With r2SCAN on r2SCAN+rVV10 geometries, we obtain for one He atom in sp²-bonded amorphous BN (at one cell's lowest site, centred 2.9 Å from the nearest atom of the undisturbed glass, closest contact He to B 2.90 Å) (remark: not checked against measurements; the glass is a bond-switching model) an E(host + dissolved gas) − E(host) − E(free gas) of 0.01 eV.